r2SCAN+D4 run on AlBiO3 (R-3, No. 148), (0001) biaxial strain, ε = +1.2% finished: total energy per atom referenced to zero strain = 3.118 meV/atom, average in-plane stress (tensile positive) = 2.923 GPa
SevenNet-0+D3(BJ) (machine-learned potential) run on Hf2ZrSe6 (P-3m1, No. 164), (0001) biaxial strain, ε = -0.8% finished: total energy per atom referenced to zero strain = 1.171 meV/atom, average in-plane stress (tensile positive) = -0.975 GPa
PBEsol run on In4GaAlSb6 (Cm), +2% uniaxial strain along [100] finished: total energy per atom referenced to zero strain = 1.834 meV/atom, uniaxial tensile stress (negative in compression) = 0.931 GPa
SevenNet-0 (machine-learned potential) run on zinc-blende silver(I) bromide, (001) biaxial strain, ε = +0.5% finished: total energy per atom referenced to zero strain = 0.054 meV/atom, average in-plane stress (tensile positive) = 0.054 GPa
PET-OMat-S (machine-learned potential) run on Cs2RbBiF6 (Fm-3m), -0.8% biaxial strain in the (001) plane finished: total energy per atom referenced to zero strain = 0.633 meV/atom, average in-plane stress (tensile positive) = -0.525 GPa
MACE-MPA-0 (machine-learned potential) run on Sn2SeTe (P4/mmm, No. 123), (100) biaxial strain, ε = +0.75% finished: total energy per atom referenced to zero strain = 0.747 meV/atom, average in-plane stress (tensile positive) = 0.525 GPa
PBE run on MoSe2, sheet, +1.5% biaxial strain in its plane finished: total energy per atom referenced to zero strain = 5.519 meV/atom, average in-plane stress (tensile positive) = 1.898 N/m
MACE-MPA-0 (machine-learned potential) run on rock-salt SrTe (Fm-3m), +1.6% biaxial strain in the (001) plane, other dimensions held finished: total energy per atom referenced to zero strain = 5.257 meV/atom, average in-plane stress (tensile positive) = 1.326 GPa
PET-MAD-S 1.6 (machine-learned potential) run on Mo4SSeTe6, freestanding sheet, strained -1.5% along both in-plane axes finished: total energy per atom referenced to zero strain = 4.766 meV/atom, average in-plane stress (tensile positive) = -2.955 N/m
MACE-MPA-0 (machine-learned potential) run on zinc-blende beryllium sulphide, +1.5% uniaxial deformation along [001], cell otherwise fixed finished: total energy per atom referenced to zero strain = 1.651 meV/atom, uniaxial tensile stress (negative in compression) = 2.415 GPa
MACE-MPA-0+D3(BJ) (machine-learned potential) run on Bi3SbTe6, sheet, +3% biaxial strain in its plane finished: total energy per atom referenced to zero strain = 11.81 meV/atom, average in-plane stress (tensile positive) = 1.802 N/m
PET-OMAD-S (machine-learned potential) run on HfZrO4 (hafnium zirconate) (P2_1, No. 4), (001) biaxial strain, ε = -1.2% finished: total energy per atom referenced to zero strain = 3.836 meV/atom, average in-plane stress (tensile positive) = -4.572 GPa